Computed values

m-HfO2, Ru_i defect, spin magnetic moments of 1 and 2 μB in charge states +3 and +2, respectively; r2SCAN + one-dimensional multiphonon theory with HSE06 coupling (remark: a lower electronic state was found; the spin is unsure; from an extrapolated curve; other routes probably dominate; such values missed their lab check badly, and real capture can be far faster); σ_n(T = 300 K) for direct multiphonon capture of an electron at a defect of charge +3: 3.3e-21 cm²
amorphous InGaZnO4 with 6.9 OH per nm², O atom (in Cl3HOTa; bonded to H and Ta) of the adsorbed product of the step O-TaCl4* + H2O → O-TaCl3(OH)* + HCl (earlier: TaCl5 binds at O-H and loses Cl as HCl), coverage 0.86 per nm²; r2SCAN ΔSCF on r2SCAN+rVV10 geometries (remark: not checked against measurements; one small patch, and a learned potential made the glass; the surface is metastable, as it has a lower form; the product may have lower forms); O 1s CLS relative to O coordinated to 2 H in an isolated H2O molecule: -2.91 eV; initial-state contribution to the O 1s core-level shift relative to O bonded to 2 H in gas-phase H2O: 0.36 eV; O 1s final-state shift (screening part only) vs. O bonded to 2 H in H2O(g): -3.27 eV
α-quartz SiO2(0001) with 9.7 geminal silanols per nm², etch step (*O)2SiF(OH) + HCl(g) → (*O)SiClF(OH) + *OH (HCl breaking the Si-O back bond), 1.44 nm² cell; r2SCAN+rVV10 (remark: this method missed its lab check on barriers; a higher saddle may lie on the way; the saddle covers only part of the step); ΔE‡ relative to the adsorbed state: 1.70 eV; transition-state energy vs. reactants at infinite separation: 1.39 eV; barrier height for the reverse reaction: 0.66 eV; overall activation energy, taken as the largest climb from any state to a later one: 1.70 eV
Ru(CO)2* → Ru(CO)* + CO* on Ru(0001) with 7.9 CO/nm² preadsorbed, cell cross-section 1.02 nm^2; RPBE//rev-vdW-DF2 (remark: this method puts whole depositions too far uphill; an adsorbed state may be short-lived); reaction energy for separately adsorbed reactants and products: 0.91 eV